Simulation summary

| Crystal | Symmetry | Functional | V/N [Å^3/atom] |
|---|---|---|---|
| C14 Laves phase NbFe₂ | P6₃/mmc | r2SCAN | 13.7 |